* non-crystalline In-Ga oxide of metal composition In:Ga = 1:1, In atom (bonded to 5 O; 2.62 Å from the defect) at interstitial H (charge -1; as a hydroxyl; nearest metals In at 2.6 Å, In at 2.7 Å, Ga at 2.8 Å, In at 2.8 Å and In at 3.0 Å): HSE06 on r2SCAN geometries (remark: such values missed their lab check, which had only other elements; a learned potential made the glass; the structure isn't a minimum in HSE06; metals trap two of the electrons, and in HSE06 such forms are almost never as stable as charge +1; includes a lasting rearrangement of the glass; the sign means little, as η is near 1) quadrupole coupling C_Q of ¹¹⁵In 313 MHz